According to DFT-HSE06, a B vacancy in BFMg2O3 in Pnma has a (2-/3-) defect level above the top of the valence band of 4.09 eV and a (2-/3-) defect level below the bottom of the conduction band of 2.45 eV.

According to r2SCAN+rVV10 with HSE06 band edges, Li on the Cd site in CaAl2Si2-type As2BaCd2 has an acceptor ionization energy (0/-) of 0.01 eV and a (0/-) defect level below the bottom of the conduction band of 0.97 eV.

According to DFT-HSE06, H at an interstitial site in Au3Sb4Y3 in I-43d has a (+/0) defect level above the top of the valence band of 0.97 eV and a donor ionization energy (+/0) of 0.00 eV.

According to DFT-HSE06, a Be–O defect pair (Be_Si–O_i) in 4H-silicon carbide (remark: Be_Si–O_i can rearrange into a lower defect; at or just beyond a band edge in HSE06) has a (+/0) defect level above the top of the valence band of -0.08 eV and a donor ionization energy (+/0) of 3.22 eV.

At the r2SCAN with HSE06 band edges level, N on the O site in collinsite (Ca2Mg(PO4)2·2H2O) (Wyck. 2i, x/a = 0.07, y/b = 0.95, z/c = 0.28) shows a (+/0) defect level above the top of the valence band of 1.64 eV, a donor ionization energy (+/0) of 5.84 eV, an acceptor ionization energy (0/-) of 3.06 eV and a (0/-) defect level below the bottom of the conduction band of 4.42 eV.

According to DFT-HSE06, Si on the B site in B2BiO6Sc in R-3 has a (+/-) defect level above the top of the valence band of 3.31 eV and a (+/-) defect level below the bottom of the conduction band of 1.82 eV.

At the DD-RSH-CAM level, a F vacancy in F6PdZn in R-3 shows a (+/0) defect level above the top of the valence band of 2.66 eV, a donor ionization energy (+/0) of 4.06 eV, an acceptor ionization energy (0/-) of 6.66 eV and a (0/-) defect level below the bottom of the conduction band of 0.05 eV.

At the r2SCAN with HSE06 band edges level, interstitial Sn in Sr2Sn in Pnma shows a (+/0) defect level above the top of the valence band of 0.14 eV, a donor ionization energy (+/0) of 0.45 eV, an acceptor ionization energy (0/-) of 0.47 eV, a (0/-) defect level below the bottom of the conduction band of 0.13 eV, a (-/2-) defect level above the top of the valence band of 0.58 eV and a (-/2-) defect level below the bottom of the conduction band of 0.01 eV.